First-principles data

| Formula | Space group | Theory | B0 [GPa] |
|---|---|---|---|
| Sr2Ca3Ir2 | C2/m, monoclinic | DFT-HSE06 | 34 |